Simulation summary

According to r2SCAN on HSE06 geometries, the Sr–H complex (Sr_La–H_i) in hexagonal lanthana (No. 164) (charge -1, spin 1/2, about Cs symmetry, nucleus: O with 3 La at 2.32 to 2.41 Å, 1 Sr at 2.44 Å and 1 H at 2.47 Å, 2.47 Å from the atom with the most spin, mean of 2 alike) (remark: this charge is never the stable one) has an e²qQ/h for ¹⁷O of 0.53 MHz and a Voronoi atomic spin population ρ of 0.064 electrons.

At the r²SCAN level, a Zn atom (neighbours O at 1.87, 1.88 and 1.90 Å; nearest metal Ga at 2.83 Å; 2.78 Å from the defect) at an O vacancy holding one H (charge 0; as H on metal; the missing O was bonded to 2 Ga and 1 Zn; nearest metals Ga at 2.1 Å, Ga at 2.5 Å, Zn at 2.7 Å, Ga at 3.4 Å and In at 3.4 Å) in low-density a-InGaZnO4 (ρ = 5.24 g/cm³) (remark: not checked against measurements; a learned potential made the glass; the isotropic part lacks core polarization; this form is never the stable one in HSE06) shows an a_iso(⁶⁷Zn) of -4.1 MHz, a ⁶⁷Zn hyperfine coupling A_xx (smallest-magnitude principal value) of -3.7 MHz, a ⁶⁷Zn hyperfine tensor eigenvalue of second-largest magnitude of -4.2 MHz and a largest-magnitude ⁶⁷Zn A-tensor principal component of -4.5 MHz.

According to RPBE//r2SCAN+rVV10, the reaction Ga-O-H* + Sn(NMe2)4 → Ga-O-Sn(NMe2)3* + HNMe2 (next cycle's ligand exchange; following O-H* + GaMe3 → O-GaMe2* + CH4 and then O-GaMe2* + H2O → O-GaMe(OH)* + CH4 and then O-GaMe(OH)* + H2O → O-Ga(OH)2* + CH4; the grafted Ga is bonded to one O and one OH of the surface) on (101) surface of α-cristobalite SiO2 with 4.9 Q³ silanols per nm² (1.63 nm² cell) (remark: not checked against measurements; includes a rearrangement of the surface; the starting surface has a lower form) has an E(pre-reaction complex) − E(surface) − E(gas-phase reactant) of -0.31 eV.

According to HSE, the Li–Ti complex (LiAl–TiAl) in aluminum nitride (charge 0, spin 1/2, about Cs symmetry, nucleus: Li with 4 N at 1.94 to 2.34 Å, part of the defect, 2.34 Å from the atom with the most spin) has a p-orbital spin population in the atom's PAW sphere of 0.002 electrons.

At the HSE level, the Mg–H complex (Mg_Al–H_i) in corundum (aluminum oxide) (net spin 0 μB at charge 0 and 1 μB at charge -1, in a metastable form at charge 0) (remark: one charge is never the lowest (negative U)) shows a ΔQ (0/-1) of 2.23 amu^½ Å and a largest atomic displacement between the 0 and -1 charge states of 1.03 angstrom.

According to rev-vdW-DF2, AlH* → Al* + H* on Al-terminated NiAl(100) (remark: this method missed its lab check) has an E_a from the adsorbed reactant of 0.42 eV.

According to HSE06 on r2SCAN geometries, a Ga atom (bonded to 4 O at 1.82 to 1.87 Å) in amorphous Ga2O3 (defect-free, quenched sample 6) (remark: such values missed their lab check; a learned potential made the glass) has a ⁷¹Ga quadrupolar coupling constant C_Q of 9.2 MHz.

At the HSE06 on r2SCAN geometries level, an O atom (bonded to 4 Zn; 2.63 Å from the defect) at an O vacancy holding two H (charge 0; as two H on metals; the missing O was bonded to 1 Ga and 3 Zn; nearest metals Ga at 1.7 Å, Zn at 2.2 Å, Zn at 2.4 Å, Zn at 2.5 Å and Zn at 3.3 Å) in amorphous Ga-Zn oxide (Ga:Zn = 1:2) (remark: such values missed their lab check; a learned potential made the glass; includes a lasting rearrangement of the glass) shows a ¹⁷O quadrupolar coupling constant C_Q of -1.37 MHz.

At the optB88-vdW//rev-vdW-DF2 level, CH3CCH2* → CH2CCH2* + H* on Hf/N-terminated HfN(100) (remark: the same calculation in rev-vdW-DF2 missed its lab check) shows an E_a from the adsorbed reactant of 0.85 eV.

According to HSE, Si-site Ga (GaSi) in zircon-type ZrSiO4 (remark: the carriers may be the host's own; a charge may not be stable; the host's gap may be too narrow; not checked against measurements) has a (0/+1) CTL above the VBM of 0.32 eV and a donor ionization energy (0/+1) of 6.14 eV.

According to r2SCAN on HSE06 geometries, the C–Zr complex (CO–ZrHf) in m-hafnia (charge +1, spin 1/2, on the O site with 3 Hf at a mean 2.08 Å, about C1 symmetry, nucleus: O with 2 Hf at 2.04 to 2.13 Å and 1 Zr at 2.10 Å, 2.74 Å from the atom with the most spin) has an e²qQ/h for ¹⁷O of 0.46 MHz and a Voronoi atomic spin population ρ of 0.032 electrons.

At the RPBE level, Mo diffusion along the (21-31) twin boundary in hcp Ru (remark: the same calculation in r2SCAN missed its lab check) shows an energy of the segregated solute minus that at its most stable site in bulk Ru of -0.27 eV.

According to HSE06 on r2SCAN+rVV10 geometries, Sr-doped antipolar orthorhombic Pbca Hf0.5Zr0.5O2 with 6.25% Sr on the cation sites and 3.12% charge-compensating O vacancies on the O sites (clamped to the polar phase's (111) plane at +2% biaxial strain, in its own lowest orientation, one quasi-random Hf15Zr15Sr2O62 cell) (remark: not checked against measurements) has a total energy relative to the ferroelectric orthorhombic (Pca2_1) film of -11.2 meV per formula unit.

At the r²SCAN level, an O atom (bonded to 3 In and 1 Zn; 3.18 Å from the defect) at an O vacancy holding one H (charge +1; as H on metal; the missing O was bonded to 3 In; nearest metals In at 2.1 Å, In at 2.3 Å, In at 2.5 Å, Zn at 3.4 Å and In at 3.5 Å) in amorphous 5:1:6 indium-gallium-zinc oxide (remark: such values missed their lab check; a learned potential made the glass) shows a ¹⁷O quadrupolar coupling constant C_Q of 3.26 MHz and a quadrupole asymmetry parameter η of 0.56.

According to rev-vdW-DF2, the reaction Mo(PhEt)2* → Mo(cyclo[C(CHCH3)CHCHCHCHCH])(PhEt)* + H* on Mo(110) precovered with 9.1 CO per nm² (1.75 nm² cell, PhEt: ethylbenzene) has a d_TS(C-H), breaking bond of 1.58 angstrom, a rigid-slab imaginary frequency at the first-order saddle point, given as a positive number of 912 cm^-1, a Bader charge on the adsorbate in the transition state (net) of -0.12 e and a ZPE correction to the forward barrier of -0.26 eV.

According to PBEsol ΔSCF on r2SCAN+rVV10 geometries, a surface Ga atom (bonded to 2 As, and to O of the adsorbate; 0.8 Å below the adsorbate-free surface's top heavy atom) beside adsorbed atomic O on bare In0.5Ga0.5As(110) (coverage 0.69 per nm²) (remark: its lab check passed, but had no case like this; the alloy is an ordered stand-in; its calibration, in a metal, may not carry over; a bond of the surface opens) has a BE(Ga 2p3/2) relative to E_vac of the surface prior to adsorption (single-line experimental calibration) of 1121.88 eV.

According to r2SCAN + Kubo-Greenwood on PBEsol geometries, Zr randomly substituted for Al in copper dialuminide (No. 140) (2.9 per 100 lattice sites, or 4% of the Al sites, atoms at rest, averaged over directions) (remark: many defects may have changed form on relaxing) has a residual electrical resistivity of 31.8 micro-ohm cm and a ratio of residual resistivity ρ_0 to defect content of 11 μΩ cm per % of sites.

At the transition-state theory on RPBE//r2SCAN+rVV10 level, the reaction F* + SiMe3* → SiMe3F (ligand's removal by a reducing agent's fragment; following SiMe3F → SiMe3* + F*; the grafted Si is bonded to one Ir of the surface) on clean Ir(111) (1.02 nm² cell) (remark: not checked against measurements) shows a log₁₀ of the first-order rate constant for barrier crossing at 100 °C, in s⁻¹ of 4.0, a log₁₀ of the first-order rate constant for barrier crossing at 200 °C, in s⁻¹ of 5.9, a log₁₀ of the first-order rate constant for barrier crossing at 300 °C, in s⁻¹ of 7.1 and a log₁₀ of the first-order rate constant for barrier crossing at 400 °C, in s⁻¹ of 8.0.

At the r²SCAN level, an excess boron atom in a-Al60Ti40 (in one cell, at the highest saddle of the easiest endless path, with nearby atoms Ti 2.08, Al 2.10, Al 2.13, Ti 2.14, Ti 2.14 Å away) (remark: a learned potential made the glass; no mode is imaginary here, as the unstable one also moves the host) shows a B vib. freq. (lowest of 3, fixed host) of 313 cm^-1, a B local vibrational mode (LVM) frequency (middle of three, fixed host) of 576 cm^-1 and a highest of the three local vibrational mode (LVM) frequencies of B in the frozen host of 626 cm^-1.

At the RPBE level, a Si dangling bond (backed by three O) near the interface of nitrided SiO2 on Si0.75Ge0.25(110) strained to Si (6.1 Å into the amorphous SiO2 from interface 1, total charge 0, reaction: Si• + H2O → Si-OH + H) (remark: one path at one site in one model; the bonds that change differ from those named; only one step of a longer route, starting from an intermediate; not checked against measurements) shows a transition-state energy relative to the isolated neutral dangling bond and gas-phase H2O of 0.64 eV.

According to r²SCAN, cleavage on the (111) plane of BN (F-43m) (cut between atomic planes 1.56 Å apart, with B outermost on one side and N on the other) (remark: may depend on the slab's thickness) has a maximum local magnetic moment at large rigid separation of 0.51 Bohr magnetons.

According to r²SCAN, Bi on Mg's site in MgAl2O4 spinel (Fd-3m) has a number of unpaired electrons per defect of charge +3 of 0.0, a number of unpaired electrons per defect of charge +2 of 1, a number of unpaired electrons per defect of charge +1 of 0.0, a number of unpaired electrons per defect of charge 0 of 1, a number of unpaired electrons per defect of charge -1 of 0.0 and a Bi site-projected magnetic moment inside the PAW augmentation sphere, defect charge +2 of 0.09 Bohr magnetons.

According to transition-state theory with Eckart tunneling on ωB97M-V//ωB97X-D3(BJ), the gas-phase protolysis SiCl(CH3)2(OCH3) + CH3OH → SiCl(CH3)(OCH3)2 + CH4 (remark: this method missed its lab check on rates) has a log₁₀ of the second-order rate constant (cm³ molecule⁻¹ s⁻¹) in the infinite-pressure limit at 100 °C of -36.8, a log₁₀ of the second-order rate constant (cm³ molecule⁻¹ s⁻¹) in the infinite-pressure limit at 200 °C of -32.4, a log₁₀ of the second-order rate constant (cm³ molecule⁻¹ s⁻¹) in the infinite-pressure limit at 300 °C of -29.4 and a log₁₀ of the second-order rate constant (cm³ molecule⁻¹ s⁻¹) in the infinite-pressure limit at 400 °C of -27.3.

According to RPBE//rev-vdW-DF2, Nb(CH3)3Cl2* → Nb(CH3)3Cl* + Cl* on Si-terminated NbSi2(10-12) with 7.8 Cl nm⁻² preadsorbed (1.53 nm² cell) (remark: the layer has a lower arrangement that the search missed; the surface itself rearranges; the layer rearranges into a higher form than its reference, and a lower one may exist) has an apparent activation energy relative to the gas-phase reactant of 6.01 eV.